Computed values

Ga3AlN4 (Pm), (001) surface, ending in GaN over AlN, from the bulk band edges; r2SCAN; electron affinity 3.06 eV
sulfuric anhydride (P2<sub>1</sub>/c), (001)-oriented surface, O termination above O and SO, from the bulk band edges; HSE06; electron affinity 3.10 eV
BiRu2O6 (P-31m), (10-12) surface, ending in O over Ru, from the bulk band edges; HSE06; electron affinity 5.74 eV